Simulation summary

GaAlPd4S6 (space group P1)
functional: DFT (r2SCAN)
DOS near EF (about ±0.4 eV): 0.292 states/eV per atom
excess enthalpy over a mechanical mixture of Cm Pd2GaS3 and Cm Pd2AlS3: 0.634 meV/atom

LaCs3I6 (space group P4_2/m), substitutional Br on the I site (5-fold site), on 1 of 24 sublattice sites
functional: vdW-DF3-opt2
remark: doubtful: it includes the strain energy of another functional's geometry
substitution energy: -0.44 eV

WLiNa2O3F3 (space group R3)
functional: DFT-PBEsol
electron band mass: 2.96 m_e

FeRh6Pt (space group P4/mmm), Os substituting for Fe, 1 in 4
functional: DFT-PBEsol
DOS near EF (about ±0.4 eV): 1.250 states/eV per atom
spin polarization near the Fermi level: 1.60 %
net spin magnetisation per cell: 2.761 μB
maximum atom-resolved spin moment: 2.818 μB

Bi2ScS4Br (space group C2/m), neutral antisite S on the Bi sublattice, 48-atom simulation cell
functional: MS2
net spin magnetisation per cell: 1 μB
maximum atom-resolved spin moment: 0.177 μB

platinum disulfide (space group R-3m)
functional: HSEsol
calculated energy gap: 1.56 eV
measured: PtS2 (P-3m1): band gap 0.95 eV (layer-type structure)

NbTaN (space group Cm)
functional: DFT-PBEsol
calculated energy gap: 0.00 eV

Tl2ThF6 (space group P-62m), neutral native Tl interstitial, 27-atom simulation cell
functional: hybrid DFT (HSE06)
remark: doubtful: the run may have ended in a false, metastable or unconverged electronic or spin state
net spin magnetisation per cell: 0.000 μB
maximum atom-resolved spin moment: 0.000 μB